aluminum-doped monoclinic HfO₂ (P21/c) with a dopant cation fraction of 12.5%, compensating oxygen vacancies at a site fraction of 3.12% and the dopants filling neighboring cation planes one by one along the polar phase's c direction, no applied stress or strain, modeled with a Hf₂₈Al₄O₆₂ cell
functional: r2SCAN+rVV10
remark: not checked against measurements
mean optical permittivity: 4.35

the reaction C2* → 2 C* on Al/Co-terminated CoAl(110)
functional: r2SCAN+rVV10//rev-vdW-DF2
remark: the same calculation in rev-vdW-DF2 missed its lab check; the program warned about an electronic state; the saddle has no imaginary mode on a rigid slab; the surface itself rearranges; the slab's lower magnetic state isn't used
activation barrier from the adsorbed reactant: 1.17 eV

COH_ads → OH_ads + C_ads on Ni₂Si(100) (δ phase, Ni surface termination, Miller indices for b < a < c)
functional: harmonic transition-state theory on r2SCAN+rVV10//rev-vdW-DF2
remark: the same calculation in rev-vdW-DF2 missed its lab check on barriers
log10 of the forward rate constant in s⁻¹ (200 °C): 1.8
log10 of the forward rate constant in s⁻¹ (300 °C): 3.7
log10 of the forward rate constant in s⁻¹ (400 °C): 5.1
log10 of the backward rate constant in s⁻¹ (300 °C, per site at unit coverages): -1.1

(Mg, V)-codoped w-AlN with Mg on 16.7% and V on 8.33% of cation sites, unstressed single-domain crystal, disorder represented by a single Al₃₆Mg₈V₄N₄₈ quasirandom cell
functional: r2SCAN+rVV10
clamped-ion piezoelectric constant e33: -0.51 C/m²
internal-strain part of the piezoelectric constant e33: 2.12 C/m²
clamped-ion elastic constant C33: 427 GPa